First-principles data

## RhCo in C2/m, monoclinic, (001) slab, 8.6 Å film
DFT-PBEsol results
workfunction: 4.79 eV

## Ba2Cu2BiS5 in C2/m, (010) surface, 8.1 Å film
EV93 results
workfunction: 4.06 eV

## Cd2Hg3Zn2Te7 in Cm, monoclinic, Cl at the Te position (Cl_Te) (site 3 of 7), 1 in 21
DFT (LDA) results
remark: doubtful: it includes the strain energy of another functional's geometry
energy of substitution: 0.34 eV

## AuSnSbTe3 in P21/m, monoclinic, (010) slab, 6.4 Å film
HISS results
ionization energy: 5.17 eV

## CoPd2Sb8 in P-1, triclinic
BEEF-vdW results
remark: doubtful: it includes the strain energy of another functional's geometry
E_f: -0.08 eV/atom

## SnSb2Te4 in R-3m, Ge substituting for Te (3-fold site), 1 in 16
DFT (LDA) results
remark: doubtful: it includes the strain energy of another functional's geometry
energy of substitution: 0.78 eV

## Zr2MoRh in Fm-3m, neutral Mo-on-Zr antisite, 32-atom cell, from the pure elements
DFT-PBEsol results
formation energy E_f: 0.61 eV

## Y6BiP2Te3 in P-1, triclinic, neutral H interstitial (H_i), 36-atom cell, from the pure elements
DFT-PBEsol results
formation energy E_f: 0.05 eV

## IrF3 in R-3c, rhombohedral, (10-10) slab, 7.1 Å film
DFT-HSE06 results
calculated bandgap: 1.28 eV

## paramontroseite VO2 in Pnma, orthorhombic
rev-vdW-DF2 results
near-Fermi-level density of states (DOS, window half-width ≈ 0.4 eV): 0.534 states/eV per atom
near-E_F spin polarization: 85.91 %
maximum spin magnetic moment on a single atom: 1.010 μB

## InAl2B2As5 in Cm, (010) surface, 7.5 Å film
SevenNet-0+D3(BJ) (machine-learned potential) results
surface energy: 0.65 J m⁻²

## Pd2SbTe3 in P-3, trigonal
DFT-r2SCAN results
near-Fermi-level density of states (DOS, window half-width ≈ 0.4 eV): 0.445 states/eV per atom

## Cs3K2AgSb2 in R-3m, rhombohedral
DFT (LDA) results
effective mass of electrons: 0.16 mₑ

## LiGaSi in F-43m, Al substituting for Ga, 1 in 16
DFT-r2SCAN results
a-axis length: 5.838 Å
mean dopant-site bond length (CN = 8): 2.568 Å
relative change in mean atomic volume: 0.383 %

## Sr3Bi2 in P-3m1, trigonal, (11-20) slab, 8.4 Å film
r²SCAN+SOC results
remark: doubtful: it includes the strain energy of another functional's geometry
surface energy: 0.53 J m⁻²

## Cs2Pd3S4 in Fmmm, (110) surface, 5.4 Å film
HISS results
conduction band minimum below the vacuum level: 2.63 eV